Formula & Space group & System & Method & Result \\
\hline
Ti3Br2Cl4 & P3m1 & - & BEEF-vdW & theoretical smallest direct gap 0.427 eV \\
Hf2TiCrN4 & Imma & Imma order with 46% unlike pairs & r²SCAN & density 10.21 g/cm³; mean distance to the nearest neighbour 2.164 Å; lattice constant a 6.152 Å; lattice constant b 6.200 Å; lattice constant c 8.749 Å \\
C1 Ge1 O4 & I-4 & - & r²SCAN & volume 11.0 Å³ per atom \\
ScRh4Al3 & Pmmm & on the lattice of ScRh4Ga3 & LDA (VWN) & density of states within about 0.2 eV of the Fermi level 0.290 states/eV per atom \\
Ag2 As1 Cu1 S4 & Fmm2 & - & MACE-MPA-0 (machine-learned potential) & volume 21.6 Å³ per atom \\
plutonium dioxide & I4₁/amd & - & PBEsol+U & magnetic moment 1.33 μB per atom \\
As1 W1 & Pnma & (001) in-plane biaxial strain of +3% & LDA & density of states within about 0.2 eV of the Fermi level 0.448 states/eV per atom \\
C₂H₂N₂O & Pnma & under an applied pressure of 3 GPa & r2SCAN+D3(BJ) & volume 9.3 Å³ per atom \\